According to SOGGA, the (010) surface of RbKN4 (C2/m) (8.9 Å film) (remark: doubtful: it includes the strain energy of another functional's geometry) has a surface energy of 0.26 J/m2.
At the HSE12s level, TaPt₃Ni(001) surface (C2/c, No. 15) (film thickness 6.7 Å) (remark: doubtful: it includes the strain energy of another functional's geometry) shows a surface energy of 2.14 J/m2.
At the hybrid DFT (HSE06) level, a mercury-on-gallium substitution (site 2 of 2) in Ga₃BP₄ (P4̄m2, No. 115) (1 out of 12) shows a computed gap between filled and empty levels of 0.000 eV and a largest spin moment on one atom of 0.127 μB.
According to mBEEF, Tl₂CSe₂S (Cc, No. 9) (remark: doubtful: it includes the strain energy of another functional's geometry) has an energy of mixing from Tl2CS3 and Tl2CSe3 in the C2/c structure of -4.448 meV/atom.
According to DFT (r2SCAN), a sodium-on-bismuth substitution in Bi₂Si₃O₉ (P6₃/m, No. 176) (1 out of 4) has a substitution energy of 2.50 eV.
According to DFT (r2SCAN), TiVCrMn(110) surface (P4mm, No. 99) (film thickness 6.1 Å) (remark: doubtful: the cells may be in different spin or electronic states, so their differences needn't come from the stated change) has a distance between the film's outermost nuclei of 4.437 Å and a shortest distance between two atoms of 2.486 Å.
According to DFT-LDA, a (112̄0)-oriented film of yttrium hypocarbide (Y₂C) (thickness t ≈ 7 Å) has a computed band gap of 0.00 eV.
At the hybrid DFT (HSE06) level, a neutral tungsten-on-tellurium antisite (site 1 of 3) in NbW₃S₅Te₃ (P3m1, No. 156) (36-site supercell) shows a density of states within about 0.4 eV of the Fermi level of 0.314 states/eV per atom.
At the DFT (r2SCAN) level, Au₁₂Cu₃Zn (P4/mmm, No. 123) shows a formation energy of -0.05 eV/atom.
At the WC level, the (11-20) surface of TiVMo2N4 (P-6m2) (4.2 Å film) shows a work function of 3.64 eV.
According to r²SCAN+D3(BJ), a neutral niobium vacancy in NbMoN₂ (Pmma, No. 51) (supercell size: 32 atoms, reference: pure elements) (remark: doubtful: it includes the strain energy of another functional's geometry) has a formation energy of 2.90 eV.
At the DFT (r2SCAN) level, MgScIr₂Ga₂(112̄0) surface (P3̄m1, No. 164) (film thickness 8.7 Å) shows a mean distance to the nearest neighbour of 2.568 Å, a distance between the film's outermost nuclei of 7.059 Å and a shortest distance between two atoms of 2.457 Å.
According to r²SCAN+SOC, La₃ZnIn₂(112̄0) surface (P3̄m1, No. 164) (film thickness 8.1 Å) (remark: doubtful: it includes the strain energy of another functional's geometry) has a surface energy of 0.83 J/m2.
At the DFT (r2SCAN) level, V₂W₂BC₃ (Cm, No. 8) (remark: doubtful: the cell and its end members may not have kept one structure) shows an energy of mixing from VWB2 and VWC2 in the Amm2 structure of 382.0 meV/atom.
At the SevenNet-l3i5 (machine-learned potential) level, a tellurium-on-silicon substitution in cadmium silicon diphosphide chalcopyrite (1 out of 10) shows a substitution energy of 1.73 eV.
At the r²SCAN+rVV10+SOC level, the (11-20) surface of CuGePS (R3m) (9.3 Å film) (remark: doubtful: it includes the strain energy of another functional's geometry) shows a surface energy of 0.86 J/m2.
According to DFT (r2SCAN), a neutral lanthanum vacancy (12-fold site) in La₃Pt₄Ge₄ (Immm, No. 71) (supercell size: 33 atoms, reference: pure elements) has a formation energy of 4.76 eV.
At the DFT (r2SCAN) level, a silicon-on-aluminum substitution (site 3 of 6) in RuCu₃Al₆ (P3m1, No. 156) (1 out of 24) shows a lattice constant a of 4.119 Å, a lattice constant c of 10.04 Å, a mean distance from the doped site to its 11 nearest neighbours of 2.685 Å and a change in volume per atom of -0.640 %.
At the DFT (PBEsol) level, a neutral platinum vacancy in Pt₂Pd₇ (P6̄2m, No. 189) (27-site supercell) shows a density of states within about 0.4 eV of the Fermi level of 1.674 states/eV per atom.
At the DFT (PBEsol) level, a neutral H interstitial in B5P2As2Sb (R3m) (30-atom cell, from the pure elements) shows a formation energy of 1.45 eV.
According to PET-OMAD-S (machine-learned potential), a neutral germanium vacancy in Sr₄Zn₃Ge (Pmm2, No. 25) (supercell size: 32 atoms, reference: pure elements) has a formation energy of 1.58 eV.
According to PET-OMat-S (machine-learned potential), a bismuth-on-silver substitution in Ti₂Ag (I4/mmm, No. 139) (1 out of 9) has a substitution energy of 0.04 eV.
At the SevenNet-0 (machine-learned potential) level, a neutral germanium vacancy in La₂Rh₃Ge (P6₃/mmc, No. 194) (supercell size: 36 atoms, reference: pure elements) shows a formation energy of 2.90 eV.
According to DFT (PBEsol), a neutral silicon vacancy (10-fold site) in ordered Hf₀.₅Ti₁.₅CSi (Pm, No. 6) (supercell size: 32 atoms, reference: pure elements) has a formation energy of 1.38 eV.
At the DFT-LDA level, a neutral zinc vacancy (next to 4 S) in Cd₂ZnS₂Se (R3, No. 146) (48-site supercell) shows a computed widest gap near the Fermi level of 0.963 eV and a computed gap between filled and empty levels of 0.000 eV.
At the DFT (r2SCAN) level, Pt₃Ni₅ (C2/m, No. 12) shows a density of states within about 0.4 eV of the Fermi level of 0.903 states/eV per atom, a spin polarisation near the Fermi level of -55.95 % and a largest spin moment on one atom of 0.988 μB.
According to DFT (PBEsol), Fe substituting for Pt in fluorite-type PtSn2 (Fm-3m) (1 in 8) (remark: doubtful) has a density of states within about 0.4 eV of the Fermi level of 0.367 states/eV per atom.
At the RPA@r²SCAN level, Fe₃CoN₄ (P4̄3m, No. 215) shows a formation energy of 0.12 eV/atom.
According to rev-vdW-DF2, ZrPd₂Cu (Pmmn, No. 59) has a computed band gap of 0.00 eV.
According to r²SCAN+rVV10, a neutral lead-on-chromium antisite in K₂PbCr₂O₈ (R3̄m, No. 166) (26-site supercell) has a net spin moment of the cell of 2 μB and a largest spin moment on one atom of 0.453 μB.
At the DFT (PBEsol) level, Pb4SnS4Se (Cm) (remark: without LO-TO splitting) shows a highest zone-center phonon frequency of 215 cm-1.
At the BLYP level, a neutral ruthenium-on-silver antisite in Ru₆IrAg (P4/mmm, No. 123) (supercell size: 32 atoms, reference: pure elements) (remark: doubtful: it includes the strain energy of another functional's geometry) shows a formation energy of -2.28 eV.